First-principles data

The reaction MoF6 → MoF6* (between the inhibitors) at a full inhibitor layer of butanal (bound by butanal → C4H7O* + ½ H2; 5.6 per nm²), less one molecule per cell, on bare TiN(100) surface (surface cell area 1.78 nm²) was studied in r2SCAN+rVV10 (remark: not checked against measurements; a lower path may exist; the top may be a constrained point on the way into the layer), where its E$_{TS}$ − E(separated reactants) equals -1.36 eV and its barrier height measured from the adsorbed state equals 2.81 eV. The reaction [C4H11O3Si]H* + HfCl4 → [C4H11O3Si]HfCl3* + HCl at a full inhibitor layer of butyltrihydroxysilane (bound by Si(nBu)(OH)3 → SiC4H11O3* + ½ H2; 5.4 per nm²) on bare W(110) slab (surface cell area 1.48 nm²) was studied in optB88-vdW//r2SCAN+rVV10 (remark: not checked against measurements; from a constrained structure, not a true saddle), where its E$_{TS}$ − E(separated reactants) equals 1.32 eV and its barrier height measured from the adsorbed state equals 1.86 eV. The reaction O-H* + AlMe3 → O-AlMe2* + CH4 (AlMe3 = trimethylaluminium) at a full inhibitor layer of (dimethylamino)trimethylsilane (bound by SiMe3(NMe2) + H* → SiC3H9* + C2H7N; 2.8 per nm²) on amorphous SiO$_{2}$ with 4.1 OH/nm² (surface cell area 1.45 nm²) was studied in r2SCAN+rVV10 (remark: not checked against measurements; one patch of a glass that a learned potential made; the slab has a lower form), where its E$_{TS}$ − E(separated reactants) equals 0.43 eV, its barrier height measured from the adsorbed state equals 0.99 eV, its shift of the transition-state energy by the inhibitor, inhibited less uninhibited surface, each at its best site equals 1.34 eV, its energy change of reaction from isolated reactants to adsorbed products equals -1.63 eV and its reaction energy to the fully separated products, referenced to the separated reactants equals -1.72 eV. The reaction [C5H7O2]* + WCl5 → Cl* + [C5H7O2]WCl4 at a full inhibitor layer of acetylacetone (enol) (bound by Hacac + NH2* → C5H7O2* + NH3; 3.4 per nm²), less one molecule per cell, on amorphous Si3N4 with 4.3 NH2 and 4.3 NH per nm² (1.16 nm² cell) was studied in optB88-vdW//r2SCAN+rVV10 (remark: not checked against measurements; its edge-sharing tetrahedra may be unusually reactive; one patch of a glass that a learned potential made; the slab has a lower form), where its E$_{TS}$ − E(separated reactants) equals 1.59 eV, its barrier height measured from the adsorbed state equals 3.47 eV, its energy change of reaction from isolated reactants to adsorbed products equals -0.44 eV and its reaction energy to the fully separated products, referenced to the separated reactants equals -0.85 eV. The reaction MoO2Cl2 → MoO2Cl* + Cl* at a full inhibitor layer of aniline (bound by aniline → C6H6N* + H*; 4.5 per nm²) on bare TiSi$_{2}$(001) in the C54 phase (surface cell area 1.57 nm²) was studied in r2SCAN+rVV10 (remark: not checked against measurements; from a constrained structure, not a true saddle; the slab has a lower form; the top may be a constrained point on the way into the layer), where its E$_{TS}$ − E(separated reactants) equals 0.30 eV. Within rev-vdW-DF2//r2SCAN+rVV10, the reaction Hf(NMe2)4 → Hf(NMe2)3* + NMe2* (Hf(NMe2)4 = tetrakis(dimethylamido)hafnium) at a full inhibitor layer of 3-hexyne (bound by hexyne → C6H9* + ½ H2; 3.2 per nm²), less one molecule per cell, on bare Ru(0001) slab (surface cell area 1.57 nm²) (remark: not checked against measurements; from a constrained structure, not a true saddle) is found to have an E$_{TS}$ − E(separated reactants) of 1.66 eV, a barrier height measured from the adsorbed state of 2.24 eV and a shift of the transition-state energy by the inhibitor, inhibited less uninhibited surface, each at its best site of 4.22 eV. The reaction [C6H5N]H* + MoCp2H2 → [C6H5N]MoH(C5H5)2* + H2 (MoCp2H2 = bis(cyclopentadienyl)dihydridomolybdenum) at a full inhibitor layer of aniline (bound by aniline → C6H6N* + ½ H2; 2.6 per nm²) on bare Mo(110) (1.54 nm² cell) was studied in r2SCAN+rVV10 (remark: not checked against measurements; from a constrained structure, not a true saddle), where its E$_{TS}$ − E(separated reactants) equals 2.75 eV and its barrier height measured from the adsorbed state equals 3.52 eV. The reaction [C4H9S]* + Hf(NO3)4 → NO3* + [C4H9S]Hf(NO3)3 at a full inhibitor layer of butanethiol (bound by BuSH → C4H9S* + ½ H2; 6.1 per nm²) on bare Cu(111) slab (surface cell area 1.48 nm²) was studied in r2SCAN+rVV10 (remark: not checked against measurements; a surface atom is drawn up, over an unknown barrier; an inhibitor lifts off the surface, over an unknown barrier; includes a rearrangement of the surface; the top may be a constrained point on the way into the layer), where its E$_{TS}$ − E(separated reactants) equals 2.42 eV. The reaction ZrCl4 → ZrCl3* + Cl* on amorphous HfO2 with 6.7 OH per nm² (1.19 nm² cell) was studied in r2SCAN+rVV10 (remark: this method missed its lab check on barriers; one patch of a glass that a learned potential made), where its E$_{TS}$ − E(separated reactants) equals -1.81 eV. Within optB88-vdW//r2SCAN+rVV10, the reaction O-H* + MoCl5 → O-MoCl4* + HCl at a full inhibitor layer of (dimethylamino)trimethylsilane (bound by SiMe3(NMe2) + H* → SiC3H9* + C2H7N; 2.8 per nm²), less one molecule per cell, on OH-covered Cu$_{2}$O(100) (5.6 bridging OH per nm²), a model for native Cu oxide (surface cell area 1.43 nm²) (remark: not checked against measurements) is found to have an E$_{TS}$ − E(separated reactants) of -1.01 eV, a barrier height measured from the adsorbed state of 0.81 eV, a shift of the transition-state energy by the inhibitor, inhibited less uninhibited surface, each at its best site of 0.72 eV, an energy change of reaction from isolated reactants to adsorbed products of -1.56 eV and a reaction energy to the fully separated products, referenced to the separated reactants of -1.18 eV. Within r2SCAN on r2SCAN+rVV10 geometries, the reaction Al-O + H2S → Al-SH + H-O of one molecule with one Al-O bond in a-Al$_{2}$O$_{3}$ (a single typical 1.82 Å bond between the attacked Al (bound to 5 O) and the leaving O (bound to 3 Al, angles to the bond 118° and 132°)) (remark: barely checked against measurements; a learned potential made the glass; other bonds change too; probably about 0.2 eV too low, to judge by coupled cluster on molecules; the search is unsure in glasses with a metal; the attacked bond doesn't fully break; includes a lasting rearrangement of the glass) is found to have a ΔE‡ (relative to the separated gas molecule and glass) of 4.82 eV. The reaction Si-F + H2O → Si-OH + HF of one molecule with one Si-F bond in F-doped silicon oxide (SiOF) with 7 at.% F (amorphous Si$_{36}$F$_{8}$O$_{68}$ model) (r(Si–F) = 1.58 Å, one bond selected for low E$_{product}$, attacked Si CN = 1 (F) + 3 (O), leaving F CN = 1 (Si)) was studied in PBE0-D3(BJ) on r2SCAN+rVV10 geometries (remark: barely checked against measurements; the glass is a bond-switching model; probably about 0.2 eV too low, to judge by coupled cluster on molecules), where its ΔE‡ (relative to the separated gas molecule and glass) equals 1.12 eV and its reaction barrier measured from the molecule's most stable state beside the bond equals 1.62 eV.